Computed values

reaction between H3Si-OH and two molecules of HF by OrbMol (a learned potential, on PBE0 structures) -> activation energy barrier -0.023 eV, energy change of the reaction -0.436 eV
the reaction of HF with F2(H3C)Si-OCF3 by OrbMol (a learned potential, on PBE0 structures) -> activation energy barrier 0.965 eV, energy change of the reaction -0.444 eV
the reaction of HF with F3Si-OCF3 by OrbMol (a learned potential, on PBE0 structures) -> activation energy barrier 1.004 eV, energy change of the reaction -0.461 eV
CF2 leaving (H3C)2(H3SiO)Si-CF3 by MP2 (PySCF) -> activation energy barrier 1.564 eV, energy change of the reaction 0.745 eV
(H3C)3Si-CF3 fragmentation with release of CF2 by CCSD(T) at the basis limit -> activation energy barrier 1.706 eV, energy change of the reaction 0.726 eV
reaction between H3Si-OCF3 and two molecules of HF by OrbMol (a learned potential, on PBE0 structures) -> activation energy barrier 0.440 eV, energy change of the reaction -0.370 eV
reaction of the H2Si moiety of H-capped cyclo-Si4O4 with HF by CCSD(T) at the basis limit -> activation energy barrier 0.832 eV, energy change of the reaction -0.374 eV
H3Si-OCF3 fragmentation with release of COF2 by MP2 (PySCF) -> activation energy barrier 1.422 eV, energy change of the reaction -0.121 eV